Simulation summary

crystal & space group & functional & remark & formation enthalpy [eV atom⁻¹] \\
\hline
ordered CoSi0.75Ge1.25 & P-43m & HSE06 & doubtful: it includes the strain energy of another functional's geometry & -0.1 \\
Se2 Sr1 & I4/mmm & r²SCAN & - & -1.5 \\
O6 Sc1 Sn2 Ta1 & Amm2 & LDA & - & -2.7 \\
Mo2 Ta3 V1 & P4/mmm & MACE-MPA-0 (machine-learned potential) & - & -0.1 \\
Mg3 Ti4 & P6/mmm & r²SCAN & - & 0.3 \\
Bi1 In1 S6 Sb2 & Cm & r²SCAN+D3(BJ) & - & -0.5 \\
P1 Si2 Ti6 & P-62m & MS-PBEl & - & -0.8 \\
MnAu5 & Cmmm & PET-OMat-S (machine-learned potential) & - & -0.1 \\
Cl4 Cs2 O2 Os1 & C2/m & r²SCAN+D3(BJ)-ATM & - & -1.6 \\
double perovskite Ba2LuBiO6 & - & MACE-MPA-0 (machine-learned potential) & - & -2.6 \\
Ti3Pt2Au & P4/mmm & PET-OMat-S (machine-learned potential) & - & -0.7 \\
CaSnN2 & I-42d & GGA-PBEsol & - & -0.5 \\
ordered Hf0.5Ti0.5SiC2 & P3m1 & HSE06 & - & -0.1 \\
Au2 Mo3 Ti3 & R32 & r²SCAN+rVV10 & - & -0.2 \\
Au1 Sc1 Zn2 & Fm-3m & GGA-PBEsol & - & -0.5 \\
Ba6 Ca3 Mg1 Sr2 & Imm2 & PET-OMAD-S (machine-learned potential) & - & 0.0 \\
A15 Ti3Pd & - & r²SCAN+SOC & - & -0.4 \\
Ag1 Hg2 In1 Te4 & I-42m & r²SCAN & - & -0.3 \\
B1 Se1 & R-3m & rev-vdW-DF2 & - & -0.2 \\
ordered In0.25Ga0.75P0.25As0.75 & Amm2 & LDA & doubtful: it includes the strain energy of another functional's geometry & -0.3 \\
C3 Nb1 Ti5 & P31m & SevenNet-0 (machine-learned potential) & - & -0.7 \\
Na1 Rh1 Te2 & R-3m & HSE06 & - & -0.8 \\
As3 Ga5 In1 P3 & P3m1 & GGA-PBEsol & - & -0.3 \\
ordered LaAu2Zn0.5Cd1.5 & C222 & GGA-PBEsol & - & -0.5 \\